{"formula": "orthorhombic ordered Sn0.5Ge0.5S2", "sg": "P2221", "case": "2:2 superlattice", "xc": "r2SCAN", "average distance between Sn and its 4 nearest neighbours [Å]": 2.409}